Calculated properties

[r2SCAN+rVV10] tetragonal AgCuPSe4 in I-4: shear modulus = 6.7 GPa, Young's modulus = 18.8 GPa, Poisson ratio = 0.41, density = 5.06 g/cm³, hydrostatic bulk modulus = 34.1 GPa, universal anisotropy index = 2.8
[r2SCAN] hexagonal SrScIn in P63/mmc: states at the Fermi level per eV per atom of its element (Sr 4d) = 0.14, states at the Fermi level per eV per atom of its element (Sc 3d) = 0.19, states at the Fermi level per eV per atom of its element (In 5s) = 0.002, states at the Fermi level per eV per atom of its element (In 5p) = 0.074
[r2SCAN] orthorhombic Mg2Au8Al in Immm: mean Bader charge (Mg) = 1.65 e, mean Bader charge (Au) = -0.67 e, mean Bader charge (Al) = 2.05 e
[r2SCAN] cubic TiV2W in Fm-3m (remark: metallic, and in good metals electrons carry most of the heat): bulk over shear modulus = 2.53, longitudinal sound speed = 5.18 km/s, transverse sound speed = 2.63 km/s, mean sound speed = 2.95 km/s, Debye temperature = 356 K, minimum lattice thermal conductivity = 0.96 W/(m K)
[r2SCAN] Sr6RuIr2O12 in C2/m: plasma frequency = 1.77 eV, rms Fermi velocity = 2.57 ×10⁵ m/s, resistivity times mean free path = 46.4 ×10⁻¹⁶ Ω m², lowest plasma frequency = 0.27 eV, highest plasma frequency = 2.50 eV, resistivity times mean free path along best axis = 25.4 ×10⁻¹⁶ Ω m²
[r2SCAN] TaZnAl in Imma: elastic constant (C11) = 353 GPa, elastic constant (C12) = 89.1 GPa, elastic constant (C13) = 86.7 GPa, elastic constant (C22) = 332 GPa, elastic constant (C23) = 66.5 GPa, elastic constant (C33) = 350 GPa
[r2SCAN] orthorhombic Ir3Zn2Ga in Cmmm: absorption of a small sphere in water (400 to 700 nm) = 19 μm²/μm³, absorption of a small sphere in water (700 to 1350 nm) = 8.7 μm²/μm³
[r2SCAN] cubic NaBa4B3N6 in Im-3m: calculated least direct gap slope with log volume = 0.97 eV, hydrostatic bulk modulus = 67.8 GPa
[r2SCAN] monoclinic La2CdPtO6 in P21/c: field gradient Vzz (La) = -12.4 ×10²¹ V/m², field gradient's asymmetry (La) = 0.27, quadrupole coupling size (La) = 61.8 MHz, highest NQR line (La) = 13.1 MHz, field gradient Vzz (Cd) = -2.44 ×10²¹ V/m², field gradient's asymmetry (Cd) = 0.65
[r2SCAN] orthorhombic Nb3FeB7 in Cmcm: nearest neighbours (B–B) = 1.71 Å, nearest neighbours (Fe–B) = 2.15 Å, nearest neighbours (Nb–B) = 2.38 Å
[r2SCAN] orthorhombic Mg2TiSiN4 in Pmn21: energy above hull = 94 meV/atom, cohesive energy = 5.36 eV/atom, density = 3.27 g/cm³
[r2SCAN] tetragonal LaMg6Cu2 in P4/mmm: shear modulus = 18.0 GPa, Young's modulus = 48.1 GPa, Poisson ratio = 0.34, density = 3.49 g/cm³, hydrostatic bulk modulus = 48.9 GPa, universal anisotropy index = 5.9